First-principles data

Compound; Space group; System; Functional; Volume [Å³/atom]
B28O41Cl2; C2; -; r²SCAN+rVV10; 10.0
SnAuLa; P-62m; without spin polarization; DFT-r2SCAN; 26.2